{"compound": "BaVNiAs2", "space_group": "I-4m2", "system": "Cu substituting for Ni, 1 in 5", "method": "r2SCAN", "DOS near EF (about ±0.4 eV) [states/eV per atom]": 0.364, "spin polarisation near the Fermi level [%]": 60.84, "net magnetic moment of the simulation cell (spin only) [Bohr magnetons]": 6.005, "largest atomic spin magnetic moment [Bohr magnetons]": 1.650}